Simulation summary

CuCo2O4 in I41/amd by r²SCAN+U => magnetic moment per atom 0.0 Bohr magnetons per atom
Na3LaOs2Si2O12 in Pn-3 by HSE => magnetic moment per atom 0.0 Bohr magnetons per atom
Mg3V2O5 in C2/m by r²SCAN+U => magnetic moment per atom 0.0 Bohr magnetons per atom
ZrGe7 in R-3m by r²SCAN => magnetic moment per atom 0.0 Bohr magnetons per atom
Ni2Au in Immm by r²SCAN (remark: the magnetic order is undecided) => magnetic moment per atom 0.0 Bohr magnetons per atom
Ga2GeSb in R3m by r²SCAN+rVV10 => magnetic moment per atom 0.0 Bohr magnetons per atom
TiTa2VCr5 in Imm2 by r²SCAN => magnetic moment per atom 0.0 Bohr magnetons per atom
Mn2VO5 in C2/c by r²SCAN+U => magnetic moment per atom 0.0 Bohr magnetons per atom
Mg2VO3 in P-3m1 by r²SCANh => magnetic moment per atom 0.0 Bohr magnetons per atom
Mn3Ir4Ge in R-3m by r²SCAN => magnetic moment per atom 0.0 Bohr magnetons per atom
Ta2NO7 in P-1 by r²SCAN+rVV10 => magnetic moment per atom 0.0 Bohr magnetons per atom
TbTm4OsTe4 in C2/m by r²SCAN+rVV10 (remark: 4f moments left out) => magnetic moment per atom 0.0 Bohr magnetons per atom
Mn2SbAs in P-6m2 by r²SCAN => magnetic moment per atom 1.9 Bohr magnetons per atom
CaFe2ScN3 in P21/m by r²SCAN => magnetic moment per atom 0.0 Bohr magnetons per atom
La2CoSb3 in P4/nmm by r²SCAN+rVV10 => magnetic moment per atom 0.0 Bohr magnetons per atom
Co2NbMoS6 in P3m1 by r²SCAN+rVV10 (remark: the magnetic order is undecided) => magnetic moment per atom 0.1 Bohr magnetons per atom
NbMoO2 in P21/c by r²SCAN (remark: the magnetic order is undecided) => magnetic moment per atom 0.0 Bohr magnetons per atom
FeO in I-4m2 by r²SCAN => magnetic moment per atom 0.0 Bohr magnetons per atom
Mg5Be7As8 in C2/m by r²SCAN+rVV10 => magnetic moment per atom 0.0 Bohr magnetons per atom
NdTcAsO in P4/nmm by r²SCAN (remark: 4f moments left out; the magnetic order is undecided) => magnetic moment per atom 0.2 Bohr magnetons per atom
GaHfSbO6 in P-31c by r²SCAN+rVV10 => magnetic moment per atom 0.0 Bohr magnetons per atom
MoMn3C in P4/mmm by r²SCAN => magnetic moment per atom 0.6 Bohr magnetons per atom
GeSb2Se6 in Cm by r²SCAN+rVV10 => magnetic moment per atom 0.0 Bohr magnetons per atom
Na2HgZrO4 in P2/c by HSE => magnetic moment per atom 0.0 Bohr magnetons per atom